1. orthorhombic YF3 (Pnma), substitutional Cu on the Y site (Cu_Y): r2SCAN meta-GGA (remark: this charge state isn't settled) distance from the Cu atom to its nearest neighbour, F (charge +3) 1.75 Å, displacement of the Cu atom from the lattice site (charge +3) 1.33 Å, distance from the Cu atom to its nearest neighbour, F (charge +1) 1.86 Å, displacement of the Cu atom from the lattice site (charge +1) 0.55 Å, distance from the Cu atom to its nearest neighbour, F (charge 0) 1.88 Å, displacement of the Cu atom from the lattice site (charge 0) 0.52 Å
2. CaF2 (Fm-3m), Cu at an interstitial site (Cu_i): DD-RSH-CAM (remark: this charge state isn't settled) distance from the Cu atom to its nearest neighbour, F (charge +2) 1.95 Å, distance from the Cu atom to its nearest neighbour, F (charge +1) 2.27 Å, distance from the Cu atom to its nearest neighbour, F (charge 0) 2.44 Å, distance from the Cu atom to its nearest neighbour, F (charge -1) 2.58 Å